First-principles data

When In3TeSeS (space group Cm) (at 3 GPa) is calculated with HSE06@PBE, the theoretical smallest direct gap is 0.907 eV. Measurements on ZnGa2Se4 (I-4) find a band gap of 2.2 eV (defect chalcopyrite, 298 K, approximate). We ran SCAN on defect chalcopyrite ZnGa2Se4 (space group I-4) and found that its theoretical smallest direct gap is 1.944 eV. When InBN2 (space group P3m1) is calculated with vdW-DF-C09, the theoretical smallest direct gap is 0.715 eV. When Cd7S6Se (space group R3m) is calculated with PW91, the theoretical smallest direct gap is 0.750 eV.